crystal  system  theory  normal kinetic energy of SiH at 6.85 fs [eV]  normal kinetic energy of SiH at 14.22 fs [eV]  normal kinetic energy of SiH at 22.77 fs [eV]  normal kinetic energy of SiH at 33.27 fs [eV]  normal kinetic energy of SiH at 46.27 fs [eV]  normal kinetic energy of SiH at 62.04 fs [eV]
Si(100)-(2×1), with one NH2 and one H on each dimer, and every NH2 on the same side of the row  recoil ejection of SiH from the surface, recoil: 9.659 eV to whole SiH, direction: outward normal, Si-Si bonds to surface: 3, depth of group's Si below highest atom: 2.28 Å, cell: 1.18 nm², temperature: 0 K, one trajectory  r2SCAN molecular dynamics  8.56  6.24  3.84  2.61  1.92  1.27